First-principles data

When Al7BN8 in Cm is calculated with DFT-r2SCAN, the isotropic average of the static dielectric tensor is 9.2, the average polar optical phonon energy ħω_po is 109 meV and the average phonon energy ⟨ħω⟩ is 68 meV.